First-principles data

[r2SCAN+SOC] BaAgZn2 in R-3m: D(E) averaged from about 0.4 eV below to about 0.4 eV above EF = 0.639 states/eV per atom
[PBEsol] CoNi2Al2, (10-11)-oriented film, ca. 9 Å thick, in the ordered crystal's own setting, outermost Al sites occupied by In: D(E) averaged from about 0.2 eV below to about 0.2 eV above EF = 0.967 states/eV per atom